| crystal | space group | theory | calculated energy gap [eV] |
|---|---|---|---|
| Pb₄CdS₅ | R3̄m | GGA-PBEsol | 0.41 |